Ca-substituted perovskite BaZrO₃ (1 Ca on Ba sites per 8 formula units) (cell relaxed at zero pressure) was studied in LDA (remark: not checked against measurements), where its energy relative to 0.875 perovskite BaZrO3 + 0.125 perovskite CaZrO3 equals 94.0 meV per formula unit.